First-principles data

DFT-r2SCAN gives Cs2PoF6 (space group P31c) an ε$_{∞}$ (r2SCAN) of 2.22.